First-principles data

Crystal & Case & Method & Remark & E$_{elec}$(products) − E$_{elec}$(reactants) [eV] & Gibbs free energy change at 200 °C for gaseous reactants and products each at 1 bar [eV] & Gibbs free energy change at 300 °C for gaseous reactants and products each at 1 bar [eV] & Gibbs free energy change at 400 °C for gaseous reactants and products each at 1 bar [eV] \\
\hline
reaction Mo(acac)3(g) + 1/4 Al(CH3)3(g) → Mo(s) + 1/4 Al(acac)(CH3)2(g) + 5/2 CH3CHCHC(CH3)O(g) + 3/2 CO2(g) & acac: acetylacetonate & RPBE//rev-vdW-DF2 & this method missed its lab check, putting depositions too far uphill & 0.54 & -2.03 & -2.53 & -3.03 \\
the reaction Ru(cod)(CO)3(g) + 2 chd(g) → Ru(s) + 10/3 C6H6(g) + 3 CO(g) + 4 H2(g) & chd: 1,3-cyclohexadiene, cod: 1,5-cyclooctadiene & optB88-vdW//rev-vdW-DF2 & this method missed its lab check, putting depositions too far uphill & 2.28 & -3.43 & -4.41 & -5.38 \\
formation of solid Rh and gaseous 4 POF$_3$ + 9/2 O$_2$ + 1/2 H$_2$O from gas-phase RhH(PF$_3$)$_4$ + 9/2 O$_3$ & - & optB88-vdW//rev-vdW-DF2 & this method missed its lab check, putting depositions too far uphill & -16.54 & -18.66 & -19.12 & -19.56 \\